DFT results

Compound & Space group & System & Method & net magnetization [μ_B/atom] \\
\hline
Ga$_{3}$GdO$_{6}$ & R3, No. 146 & - & PBEsol+SOC & 0.70 \\
HfFe5 & F-43m & at 2.5 GPa & HSE06 & 2.04 \\
Al$_{4}$CuPd$_{3}$Zr$_{4}$ & P2/m, No. 10 & - & PBEsol & 0.13 \\
CuMoNi$_{2}$ & I4/mmm, No. 139 & on the lattice of MoPtNi2 & HSE06 & 0.35 \\